Simulation summary

| Formula | Space group | Case | Functional | Result |
|---|---|---|---|---|
| LiSr2Mg2AlN4 | P21/c | - | r2SCAN+U ΔSCF, scaled to measurement | estimated E_abs (Ce³⁺, lowest 4f→5d) 1.85 eV |
| Mn2Al2Si | P4/nmm | - | r²SCAN | B0 126 GPa |
| tetragonal ZrSiSb(0 0 1) slab | P4/nmm, #129 | - | r²SCAN | surface energy per unit area 0.8 J/m2 |
| Ti2Os3Si | Cmmm | interstitial H | PBEsol | binding energy of an extra hydrogen atom to the host lattice -0.63 eV; relaxation volume of one H interstitial 3.1 Å3; change in total magnetic moment of the cell on adding one H atom 0.00 μB |